First-principles data

porous carbon-doped oxide (SiCOH) with a methyl-to-silicon ratio of 2:3 (Si27C18O45H54 supercell), reaction Si-O + HF → Si-F + H-O of one molecule with one Si-O bond, at one 1.63 Å bond picked as typical, with the attacked Si bonded to 3 O and 1 C, and the leaving O to 2 Si at an angle of 133° to the bond
functional: r2SCAN on r2SCAN+rVV10 geometries
remark: not checked against measurements; the glass is a bond-switching model
energy of the pre-reaction complex relative to the gas-phase molecule and the bare glass: -0.36 eV